Computed values

At the GGA-PBEsol level, a neutral Cu interstitial defect (Cu_{i}) in Ca2Ru3O8 (space group No. 12) (26-site supercell) shows a largest shift of a host atom of 0.198 Å.
According to HSE, LaAl2SnSi (space group No. 63) has a volume of 22.1 Å³/atom.
According to r²SCAN, substitutional Ta on the Ti site (TaTi) in AgCrTiS4 (space group No. 24) (1 out of 4) (remark: doubtful: the moment doesn't fit the electron count, so bands are partly filled on this k-mesh) has a net spin moment of the cell of 11.31 μB and a largest spin moment on one atom of 2.887 μB.
According to GGA-PBEsol, BaSbO3 (space group No. 12) has a formation energy of -2.16 eV/atom.
At the HSE level, Ga substituting for Cd (4-fold site) in NaCd4As3 (space group R-3m) (1 in 16) shows a substitution energy of 0.40 eV.
At the DFT-LDA level, a neutral Si vacancy defect (VSi) (5-fold site) in Sr2Pt4NiSi3 (space group No. 115) (30-atom simulation cell, with respect to the elemental phases) (remark: doubtful: it includes the strain energy of another functional's geometry) shows a formation energy of 2.29 eV.
According to SOGGA, YScCSe (space group No. 186) has a density of states within about 0.2 eV of the Fermi level of 0.086 states/eV per atom.
According to HSE, the (100) surface of AgIn8 (space group I4/mmm) (4.9 Å film) has a theoretical band gap of 0.00 eV.
According to r²SCAN, the (0 1 0) face of Ba2Se3 (space group No. 36) (thickness t = 13.2 Å) has an ionization energy of 4.44 eV.
At the mTASK level, the (1 0 0) face of Zr2AuAg (space group No. 139) (thickness t = 4.2 Å) (remark: doubtful) shows a density of states within about 0.2 eV of the Fermi level of 0.885 states/eV per atom.
At the rVV10 level, the (1 1 0) face of MnAlSi (space group No. 107) (thickness t = 4.2 Å) shows a surface energy of 1.73 J/m2.
At the SG4 level, substitutional In on the Mg site (InMg) in MgY4AuZn2 (space group No. 166) (1 out of 4) shows a density of states within about 0.4 eV of the Fermi level of 0.825 states/eV per atom.